First-principles data

Q: What does RPBE + defect scattering theory give for off-center Cl on Hf's site in HfAl (space group Cmcm) (remark: not checked against measurements)?
A: The Tr(Δρ0)/(3c) (c → 0) is 38.5 μΩ cm per at.%.

Q: What does HSE give for an interstitial F atom (F_{i}) in monoclinic indium gallium zinc oxide (InGaZnO4) (space group P2/m, no. 10) (Ga and Zn ordered in rows, charge 0, spin 1/2, about Cs symmetry, nucleus: Zn with 4 O at 1.96 to 1.99 Å, 3.53 Å from the atom with the most spin, mean of 2 alike)?
A: The site spin magnetisation (Voronoi-cell integration) is 0.004 electrons, the s-orbital spin population in the atom's PAW sphere is -0.002 electrons, the Np↑ − Np↓ in the atom's PAW sphere is -0.001 electrons and the d-projected spin magnetization within the atom's PAW sphere is 0.006 electrons.

Q: What does DD-RSH-CAM give for a substitutional Se impurity at the O site (Se_{O}) in monoclinic HfO2 (on the 4e site with 3 Hf + 1 O neighbours at a mean 2.19 Å)?
A: The (+4/+2) level relative to the valence band maximum is 2.32 eV, the (+4/+2) level's depth below the conduction band minimum is 4.47 eV, the (+2/0) level relative to the valence band maximum is 2.96 eV, the (+2/0) level's depth below the conduction band minimum is 3.82 eV, the (0/-2) level relative to the valence band maximum is 6.36 eV and the (0/-2) level's depth below the conduction band minimum is 0.43 eV.

Task: estimate the B2GP-PLYP-D3(BJ)//ωB97X-D3(BJ) result for the gas-phase dissociative electron attachment e⁻ + SnOF2 → SnOF + F⁻ (remark: not checked against measurements).
Answer: thermodynamic threshold energy at 0 K 0.38 eV